Simulation summary

Q: What does B3LYP-D3(BJ) give for tris(dimethylamino)silane (TDMAS) at 140 °C?
A: The saddle energy on oxide is 0.24 eV and the reaction energy on oxide is -0.83 eV.

Q: What does our DFT code (PBE-D3) give for HSiMe2OMe at a process temperature of 200 °C?
A: The saddle energy on oxide is 0.68 eV, the reaction energy on oxide is -0.22 eV, the log10 of the exposure that coats the hole, in Pa·s is 9.65 and the log10 of the slower surface's coated share is -1.90.

Task: estimate the B3LYP-D3(BJ) result for SiMe(C(F)(F)C(F)(F)F)2(N(C)C(C)(C)C), 100 °C.
Answer: saddle energy on oxide 0.34 eV and reaction energy on oxide -0.85 eV

Q: What does PySCF (B3LYP, small basis) give for MeBCl2 at 150 °C?
A: The saddle energy on oxide is 0.40 eV, the reaction energy on oxide is -0.47 eV, the log10 of the selectivity for oxide is -2.00 and the log10 of the slower surface's coated share is -1.52.

Task: estimate the B3LYP-D3(BJ) result for (dimethylamino)dimethylgermane at 100 °C.
Answer: saddle energy on oxide -0.08 eV and reaction energy on oxide -0.58 eV